{"compound": "(110)-oriented Mg₃BN₃ surface", "space_group": "P4/mmm", "system": "10.9 Å film", "method": "BLYP", "ionization potential (IP) [eV]": 3.47}
{"compound": "(001)-oriented Mn₄GeS₈ surface", "space_group": "F4̄3m", "system": "9.3 Å film", "method": "r2SCAN+rVV10", "magnetic moment [Bohr magnetons per atom]": 1.21}
{"compound": "Nb2WS4Se2", "system": "P substituting for Se in a sheet, 1 in 8", "method": "DFT (LDA)", "remark": "doubtful", "work function Φ [eV]": 6.18}
{"compound": "(101̄0)-oriented La₂PdAl₆ surface", "space_group": "P3̄m1", "system": "21.0 Å film", "method": "HISS", "calculated E_gap [eV]": 0.00}
{"compound": "(100)-oriented LaRh₂P₂ surface", "space_group": "P4/nmm", "system": "10.4 Å film", "method": "DFT-r2SCAN", "γ_surf [J m-2]": 1.05}
{"compound": "(101)-oriented AgAlSe₂ surface", "space_group": "P4₂/m", "system": "17.2 Å film", "method": "DFT-HSE06", "calculated E_gap [eV]": 3.46, "observed": "bulk AgAlSe2 (chalcopyrite, I-42d): band gap = 2.55 eV"}
{"compound": "AgCrTe2", "space_group": "R-3m", "system": "(11-20) surface, 7.9 Å film", "method": "DFT-HSE06", "conduction band minimum below the vacuum level [eV]": 5.05}
{"compound": "(110)-oriented Ba₂Pt₃ surface", "space_group": "Cmce", "system": "4.9 Å film", "method": "DFT-r2SCAN", "ionization potential (IP) [eV]": 3.10}
{"compound": "Pd8AgGa2", "space_group": "C2/m", "system": "(110) surface, 7.6 Å film", "method": "r2SCAN+SOC", "remark": "doubtful: it includes the strain energy of another functional's geometry", "γ_surf [J m-2]": 1.58}
{"compound": "(101)-oriented ReCr₂O₆ surface", "space_group": "P4₂/mnm", "system": "8.0 Å film", "method": "DFT-PBEsol", "work function Φ [eV]": 4.43}
{"compound": "MgCoO₃", "space_group": "R3̄", "method": "WC", "remark": "doubtful: it includes the strain energy of another functional's geometry", "formation energy from the elements [eV atom⁻¹]": -1.76}
{"compound": "rhombohedral BiFeO₃", "system": "substitutional Ta impurity at the Bi site, 1 in 8", "method": "HISS", "remark": "doubtful: the cell isn't fully relaxed", "calculated largest energy gap near the Fermi level [eV]": 2.025, "calculated gap between the highest occupied and lowest unoccupied levels [eV]": 0.090, "net spin magnetic moment per cell [μ_B]": 2, "maximum site-projected spin moment [μ_B]": 4.129}
{"compound": "TaW4Mo4", "system": "(100) film, about 10 Å thick (on the ordered crystal's own axes), with Nb for the outermost Mo", "method": "DFT-r2SCAN", "density of states N(E) averaged over approximately EF ± 0.2 eV [states/eV per atom]": 0.663}
{"compound": "VIrO₅", "space_group": "C2/c", "system": "neutral Ir vacancy, 28-atom cell", "method": "r2SCAN+D3(BJ)", "density of states N(E) averaged over approximately EF ± 0.4 eV [states/eV per atom]": 0.313, "electron spin polarization in an energy window around EF [%]": -17.35, "net spin magnetic moment per cell [μ_B]": 2.912, "maximum site-projected spin moment [μ_B]": 0.737}
{"compound": "Nb₃WV₂C₆", "space_group": "Pm", "system": "substitutional Ta impurity at the Nb site (site 3 of 3), 1 in 6", "method": "r2SCAN+SOC", "substitutional energy [eV]": -0.11}
{"compound": "(112̄0)-oriented WMo₂CrN₄ surface", "space_group": "P6̄m2", "system": "5.6 Å film", "method": "HSE03+SOC", "work function Φ [eV]": 4.45}
{"compound": "Pd₇Cu₂", "space_group": "P3̄1m", "system": "neutral Cu vacancy, 27-atom cell, Pd-rich", "method": "DFT-PBEsol", "formation enthalpy [eV]": 1.43}
{"compound": "Ni₄Co₈Pd₃Pt", "space_group": "P3m1", "method": "PET-OMat-S (machine-learned potential)", "V/N [A^3/atom]": 12.2}
{"compound": "CrCu₈", "space_group": "I4/mmm", "method": "DFT-HSE06", "density of states N(E) averaged over approximately EF ± 0.2 eV [states/eV per atom]": 0.223, "electron spin polarization in an energy window around EF [%]": -16.54, "maximum site-projected spin moment [μ_B]": 3.820}
{"compound": "NaLaNiWO₆", "space_group": "P2₁/m", "system": "neutral O vacancy (site 2 of 4), 40-atom cell, from the pure elements", "method": "DFT-r2SCAN", "remark": "doubtful: it includes the strain energy of another functional's geometry", "formation enthalpy [eV]": 5.44}
{"compound": "Sr3NiAl3Ge2", "space_group": "P-62m", "method": "DFT-HSE06", "formation energy from the elements [eV atom⁻¹]": -0.39}
{"compound": "ScGa5Al2N8", "space_group": "Cm", "system": "neutral N vacancy (site 1 of 8), 32-atom cell", "method": "DFT-r2SCAN", "average outward displacement of the defect's nearest neighbors [angstrom]": -0.051, "maximum atomic displacement in the host lattice [angstrom]": 0.118}
{"compound": "(010)-oriented Mg₂Cd₂ZnS₅ surface", "space_group": "Cm", "system": "8.0 Å film", "method": "DFT-PBEsol", "γ_surf [J m-2]": 0.51}
{"compound": "(110)-oriented Sc₂CoGa surface", "space_group": "Fm3̄m", "system": "9.0 Å film", "method": "DFT-HSE06", "remark": "not the ground state", "density of states N(E) averaged over approximately EF ± 0.2 eV [states/eV per atom]": 0.259, "electron spin polarization in an energy window around EF [%]": -21.13, "maximum site-projected spin moment [μ_B]": 1.797}